According to PBE+D3(BJ), Bi3SbSe3Te3 (space group Pm) has an average volume per atom of 30.4 Å³/atom. At the PBE0@PBE level, a sheet of ordered GeS0.5Se0.5 (space group Pmc21) (1L nanosheet) shows an EA of 2.81 eV. At the PET-OMAD-S (machine-learned potential) level, Ge(As) (next to 4 Ga) in Ga2AlNAs2 (space group Imm2) (on 1 of 10 sublattice sites) shows a substitution energy E_sub of 1.02 eV. According to PBE, YScAlN3 (space group P3m1) has a calculated largest spacing between adjacent energy levels near the Fermi level of 0.363 eV and a calculated E_gap (HOMO-LUMO) of 0.363 eV.